DFT results

Calculations on wurtzite-type AlN with magnesium substituted on 16.7% and hafnium on 16.7% of the cation sites ((0001) film, εxx = εyy = -3%, single SQS cell (Al32Mg8Hf8N48)) with r2SCAN+rVV10 yield a mean wurtzite internal parameter u of 0.3772.